First-principles data

gaseous AlH3(NMe3), name: trihydrido(trimethylamine)aluminium / ωB97X-D3(BJ) / aluminum–hydrogen distance (centre to ligand) 1.606 Å / Al–N interatomic distance 2.044 Å / hydrogen–aluminum–hydrogen angle 117 deg / hydrogen–aluminum–nitrogen angle 100 deg